Computed values

## non-crystalline Ga2O3, O atom (bonded to 3 Ga at 1.79 to 1.94 Å), defect-free, quenched sample 8
HSE06 on r2SCAN geometries results
remark: such values missed their lab check; a learned potential made the glass
quadrupole coupling C_Q of ¹⁷O: 4.97 MHz

## In-Ga-Zn oxide (amorphous, 2:1:3 metal atomic ratio), O atom (bonded to 2 Ga and 1 Zn; to 1 Ga and 2 Zn without the defect; 2.76 Å from the defect) at interstitial H (charge -1; as H on metal; nearest metals Ga at 1.6 Å, Zn at 1.9 Å, Zn at 3.1 Å, In at 3.2 Å and In at 3.3 Å)
HSE06 on r2SCAN geometries results
remark: such values missed their lab check; a learned potential made the glass; usually not the lowest form at this charge; includes a lasting rearrangement of the glass
quadrupole coupling C_Q of ¹⁷O: 5.59 MHz